DFT results

ωB97X-D3(BJ) gives the gas-phase protolysis MnCp2 + PH3 → Mn(PH2)Cp + CpH a H-P distance (reacting bond in the second reactant) of 1.42 Å and a H-P Mayer bond order (reacting bond in the second reactant) of 0.98.